r2SCAN meta-GGA predicts that Y5SiS4 [I4/m] has a square root of the mean-square Fermi velocity of 0.79 ×10⁶ m/s, a ħω_ln of 19 meV, a λ-weighted rms phonon frequency √⟨ω²⟩ of 23 meV, a λ⟨ω²⟩ of 180 meV², a phonon energy at which the cumulative electron-phonon coupling λ(ω) reaches half its total of 17 meV and a highest phonon energy ħω_max of 42 meV.